Computed values

crystal & space group & theory & remark & calculated band gap [eV] \\
\hline
strontium calcium tin telluride SrCa2Sn3Te6 & C2/m & HSE06 & - & 1.56 \\
barium yttrium silver selenide BaYAgSe3 & Cmcm & GW (G₀W₀@r²SCAN) & - & 2.51 \\
C17H11N3 & P-1 & HSE06 & - & 2.99 \\
cerium promethium erbium nitride CePm2ErN4 & P2/m & r2SCAN & 4f levels left out & 0.00 \\
KNaV4O9·2H2O & C2/c & HSE06 & - & 3.81 \\
NaClO4 (sodium perchlorate) & Pnma & HSE06 & - & 7.69 \\
calcium cerium protactinium oxide CaCePa2O8 & I-4m2 & HSE06 & - & 3.53 \\
silver bismuth neptunium sulfide AgBiNpS4 & Imma & HSE06 & - & 1.62 \\
zinc beryllium telluride ZnBeTe2 & Pmc21 & HSE06 & - & 2.44 \\
thallium yttrium neptunium selenide Tl2YNpSe4 & P2/m & r²SCAN+rVV10 & - & 1.08 \\
Na7U5Si4O24 & P-1 & HSE06 & - & 2.36 \\
rubidium sodium cerium chloride Rb2NaCeCl6 & Fm-3m & HSE06 & - & 4.72 \\
magnesium iron chromium oxide Mg30FeCrO32 & Pmmm & HSE06 & - & 2.80 \\
CaAsI & P21/m & HSE06 & - & 0.00 \\
Li4MgN3H3 & Imm2 & r2SCAN & - & 3.35 \\
cesium beryllium molybdenum fluoride CsBe2MoF8 & R-3 & r²SCAN+U & - & 5.19 \\
CaAs2 & Cmcm & HSE06 & - & 0.00 \\
PuClF2 & Cmcm & HSE06 & - & 3.38 \\
NaTaSiO5 & C2/c & HSE06 & - & 5.49 \\
sodium erbium plutonium sulfide Na3Er2PuS6 & C2/m & r2SCAN & 4f levels left out & 1.01 \\
Ti4Mn3Ga & P4/mmm & r2SCAN & - & 0.00 \\
PuIF & P4/nmm & HSE06 & - & 0.63 \\
lithium dysprosium thulium sulfide Li4DyTm3S8 & R-3m & r2SCAN & 4f levels left out & 2.41 \\
CuPtWO6 & Pc & HSE06 & - & 2.27 \\